| formula | space group | theory | remark | formation energy referenced to the P-62m phases of Zr6NiIn2 and Zr6NiGa2 [meV per atom] |
|---|---|---|---|---|
| GaInNiZr6 | #174 | LDA | doubtful: it includes the strain energy of another functional's geometry | -0.542 |